DFT results

Compound & Symmetry & System & Method & Remark & Classical barrier to hole trapping by the defect in charge state 0, from configuration-coordinate curves [eV] & Nonradiative hole capture barrier in the Marcus approximation, charge state 0 before capture [eV] \\
\hline
monoclinic HfO$_2$ & P2$_1$/c, No. 14 & substitutional Co impurity at the Hf site, μ$_{tot}$(q = +1) = 2 μB, μ$_{tot}$(q = 0) = 3 μB, q = 0 in a metastable atomic configuration & r²SCAN & the same atoms are lower as another defect; the spin is unsure; a lower electronic state was found; the carrier changes its orbital on the way; the host also self-traps holes; from an extrapolated curve; such barriers missed their lab check, and real ones can be far lower & 0.08 & 0.09 \\